FeIr$_2$Ni (P4/mmm, tetragonal) by DFT-PBEsol => magnetization M 0.85 μB per atom
CuMnAlF6 (P-31c) by DFT-r2SCAN => magnetization M 0.56 μB per atom
Ta$_5$Cr$_5$N$_{12}$ (P321, trigonal) by DFT-HSE06 => magnetization M 0.52 μB per atom
Co$_3$Cu$_4$Pt (P3m1, trigonal) by revPBE => magnetization M 0.60 μB per atom
Li$_4$MoFe$_3$P$_4$ (Amm2, orthorhombic), (100) in-plane biaxial strain of -3%, no out-of-plane cell relaxation by DFT-PBE => magnetization M 0.25 μB per atom
Fe$_2$RuNi (R$\bar{3}$m, rhombohedral) by vdW-DF-cx => magnetization M 1.17 μB per atom
Cr$_2$SeTe (P4mm, tetragonal) by DFT (LDA) => magnetization M 0.12 μB per atom
As1 Br1 Mn2 (P3m1), under 1 GPa by DFT-HSE06 => magnetization M 0.00 μB per atom
spinel HgCr$_2$S$_4$, uniaxially strained by -3% along [110] by WC (remark: doubtful: the k-mesh, or the interpolation on it, may be too coarse) => magnetization M 0.85 μB per atom [lab value: unstrained HgCr2S4 (spinel, Fd-3m): saturation moment per atom = 0.764 μB]
CoCu$_3$Al$_4$ (P3m1, trigonal) by DFT-PBEsol => magnetization M 0.12 μB per atom
BiRuAl$_2$O$_6$ (R3, rhombohedral) by DFT-r2SCAN => magnetization M 0.10 μB per atom
NbVO$_4$ (I4$_1$md, tetragonal), uniaxially strained by -3% along [001] by DFT-PBEsol => magnetization M 0.32 μB per atom
CeAg2Ga2 (I4/mmm, tetragonal) by revPBE => magnetization M 0.13 μB per atom
Mn3CrSiO7 (P63, hexagonal) by DFT-r2SCAN => magnetization M 1.42 μB per atom
Ag$_2$Ni$_3$SbO$_8$ (R$\bar{3}$m, rhombohedral), 8 GPa by DFT-PBEsol => magnetization M 0.21 μB per atom
Fe$_2$Sn (Cmmm, orthorhombic) by DFT-r2SCAN => magnetization M 0.00 μB per atom
MnFeNi6 (P4/mmm), -1.6% biaxial strain in the (001) plane by DFT (LDA) => magnetization M 1.07 μB per atom
CoNi$_2$Pd (P3m1, trigonal), lattice parameters set to CoNi$_2$Cu values by DFT-PBEsol => magnetization M 0.81 μB per atom
Li$_2$CoMn$_3$O$_8$ (R3m, rhombohedral), (0001)-plane biaxial strain: -0.5% by PBEsol+U => magnetization M 0.43 μB per atom
CrNbF6 (I4/mmm), +1.5% biaxial strain in the (001) plane by DFT-PBE => magnetization M 0.38 μB per atom
hexagonal Gd2O3 (P-3m1), -4.5% uniaxial strain along [1-100], other dimensions held by HSE06+D3(BJ) => magnetization M 2.80 μB per atom
MoNbTi2O8 (C2/m) by optB88-vdW => magnetization M 0.18 μB per atom
Mn2SbPSe6 (R3) by optB88-vdW => magnetization M 0.80 μB per atom
Li$_2$Fe$_2$PAs (P4mm, tetragonal), ferromagnetic (110) planes stacked antiferromagnetically by DFT-PBEsol => magnetization M 0.00 μB per atom
kagome LuMn6Sn6 (P6/mmm) by DFT-PBEsol => magnetization M 0.98 μB per atom
SrBaRu$_2$O$_6$ (I$\bar{4}$2m, tetragonal) by r2SCAN+rVV10 => magnetization M 0.41 μB per atom
Co$_3$Ge$_2$ (P$\bar{6}$m2, hexagonal), uniaxially strained by +1.5% along [0001] by DFT-PBEsol => magnetization M 0.39 μB per atom
MnPt$_2$Ni$_9$ (P4/mmm, tetragonal) by DFT-PBE => magnetization M 0.83 μB per atom
LaMnZn$_2$ (P4/mmm, tetragonal) by SCAN => magnetization M 0.89 μB per atom
Eu$_2$FeGa$_8$ (P4/mmm, tetragonal) by PBE+U => magnetization M 1.18 μB per atom
Ag$_2$TlVF$_7$ (Imma, orthorhombic) by DFT-r2SCAN => magnetization M 0.09 μB per atom
FeCo$_2$Sn$_3$ (Cmmm, orthorhombic) by DFT-PBEsol => magnetization M 0.27 μB per atom